Computed values

Crystal; Space group; Case; Functional; Remark; Result
Ge6Ti5Zr5; #38; aluminum replacing germanium (site 1 of 4), 1 in every 12 substituted; HISS; -; density of states within about 0.4 eV of the Fermi level 0.373 states/eV per atom
GeSi3Sn2; #156; antimony replacing tin (site 1 of 4), 1 in every 12 substituted; r²SCAN; -; density of states within about 0.4 eV of the Fermi level 0.195 states/eV per atom
Au3Ca3Mg2; #162; neutral calcium monovacancy, 48-atom simulation cell; HISS; -; density of states within about 0.4 eV of the Fermi level 0.416 states/eV per atom
ScSe7Y4; #8; neutral yttrium monovacancy (site 2 of 4), 36-atom simulation cell; vdW-DF2; -; density of states within about 0.4 eV of the Fermi level 0.013 states/eV per atom
Cu11LiPt4; #38; dopants on nearby sites; r²SCAN; -; "density of states within about 0.4 eV of the Fermi level 0.418 states/eV per atom; interaction energy of the pair (negative for attraction) 0.054 eV"
Ag8Pd; #139; -; HSE06; -; density of states within about 0.4 eV of the Fermi level 0.182 states/eV per atom
PtCoO2; R-3m; Mn substituting for Co, 1 in 7; r²SCAN; -; "density of states within about 0.4 eV of the Fermi level 0.264 states/eV per atom; spin polarisation near the Fermi level 32.89 %; net spin moment of the cell 3.875 μB"
Ca3Sr7; #12; scandium replacing strontium (site 3 of 4), 2.86% Sc substitution; HSE06; -; density of states within about 0.4 eV of the Fermi level 1.008 states/eV per atom
Fe4Mo; #87; neutral antisite iron on the molybdenum sublattice, 25-atom simulation cell; OFR2; doubtful; "density of states within about 0.4 eV of the Fermi level 0.678 states/eV per atom; spin polarisation near the Fermi level 10.31 %; net spin moment of the cell 44.66 μB; largest spin moment on one atom 2.310 μB"
Al3Nb2Rh; #194; neutral antisite niobium on the rhodium sublattice, 36-atom simulation cell; TASK; -; density of states within about 0.4 eV of the Fermi level 0.544 states/eV per atom
Hf3Co3Ga; Cmcm; -; HSE06; -; density of states within about 0.4 eV of the Fermi level 0.501 states/eV per atom
MoMn2B4; Immm; neutral B vacancy (9-fold site), 35-atom cell; HSE06; -; "density of states within about 0.4 eV of the Fermi level 0.238 states/eV per atom; spin polarisation near the Fermi level 5.42 %; net spin moment of the cell 27.08 μB; largest spin moment on one atom 3.213 μB"
CuGaO8Sn3; #8; neutral oxygen monovacancy (site 2 of 6), 26-atom simulation cell; HSE06; -; density of states within about 0.4 eV of the Fermi level 0.000 states/eV per atom
Ag5PdAl9; R3; -; GGA-PBEsol; -; "density of states within about 0.4 eV of the Fermi level 0.277 states/eV per atom; energy of mixing from Ag2Al3 and Pd2Al3 in the P-3m1 structure -11.88 meV/atom"
Ca5Hg3; #69; indium replacing mercury (9-fold site), 1 in every 12 substituted; GGA-PBEsol; -; density of states within about 0.4 eV of the Fermi level 0.904 states/eV per atom
Zr4InC2Se; P-6m2; neutral C vacancy, 32-atom cell; HSEsol+SOC; -; density of states within about 0.4 eV of the Fermi level 0.284 states/eV per atom
NbS3SeW; #6; -; HSE06+D3(BJ); -; density of states within about 0.4 eV of the Fermi level 0.299 states/eV per atom
Cr3N4Nb4W; #38; -; SCAN; -; density of states within about 0.4 eV of the Fermi level 0.348 states/eV per atom
V5Mo; P-3m1; Hf substituting for V (site 1 of 3), 1 in 30; GGA-PBEsol; -; density of states within about 0.4 eV of the Fermi level 1.383 states/eV per atom
Hf2Rh3Y; #123; neutral antisite rhodium on the hafnium sublattice, 24-atom simulation cell; r²SCAN+SOC; -; density of states within about 0.4 eV of the Fermi level 0.674 states/eV per atom
AlFe2Zn; #139; -; GGA-PBEsol; -; "density of states within about 0.4 eV of the Fermi level 0.754 states/eV per atom; spin polarisation near the Fermi level -57.92 %; largest spin moment on one atom 2.099 μB"
Mo4V3; #148; neutral vanadium monovacancy, 28-atom simulation cell; HISS; -; density of states within about 0.4 eV of the Fermi level 0.623 states/eV per atom
NbSe8TiW2; #187; neutral antisite niobium on the tungsten sublattice, 36-atom simulation cell; LDA; -; density of states within about 0.4 eV of the Fermi level 0.485 states/eV per atom
GeSi5Sn6; #6; neutral tin monovacancy (site 2 of 6), 24-atom simulation cell; HSE06; -; density of states within about 0.4 eV of the Fermi level 0.164 states/eV per atom